With r2SCAN+rVV10, we obtain for a free-standing (111) film of 5 cation layers cut from rhombohedral (R3) HfO2 (indexed on a 5.1 × 5.1 × 5.1 Å cell, with 2 × (O replaced by NH) on each face per 44 Å² cell, faces named by its polarization as cut) (remark: not checked against measurements; the film left that phase as it relaxed, and what it became depends on the search) a percent change in the distance between cation planes 1 and 2 with respect to the bulk (counting from the positively polarized surface) of -3.2 %, a percent change in the distance between cation planes 2 and 3 with respect to the bulk (counting from the positively polarized surface) of -2.0 %, a percent change in the distance between cation planes 3 and 4 with respect to the bulk (counting from the positively polarized surface) of -2.0 % and a percent change in the distance between cation planes 4 and 5 with respect to the bulk (counting from the positively polarized surface) of -3.2 %.
With r2SCAN+rVV10, we obtain for a free-standing (100) slab of antipolar orthorhombic (Pbca) Hf0.5Zr0.5O2 with 6 cation layers (orientation given in the axes of a 10.0 × 5.2 × 5.1 Å cell, Hf planes alternating with Zr planes, 2 HF per surface, in-plane cell area 27 Å²) (remark: not checked against measurements) a cation layer 1–2 spacing change vs. bulk (layer 1 at surface, avg. of both sides) of -0.1 %, a cation layer 2–3 spacing change vs. bulk (layer 1 at surface, avg. of both sides) of 0.0 % and a cation layer 3–4 spacing change vs. bulk (layer 1 at surface, avg. of both sides) of 0.0 %.